- β-silicon nitride (P63/m), magnesium incorporated on the silicon sublattice next to aluminum incorporated on the silicon sublattice (Mg_Si–Al_Si), charge 0, spin 1/2, about C1 symmetry, nucleus: N with 3 Si at 1.72 to 1.74 Å, 2.75 Å from the atom with the most spin, mean of 2 alike: r²SCAN on HSE06 geometries (remark: in a test radical the isotropic part was over 25% off the all-electron value) ¹⁴N isotropic hyperfine coupling constant 2.26 MHz, dipolar hyperfine coupling T of ¹⁴N (A∥ = A_iso + 2T) 1.66 MHz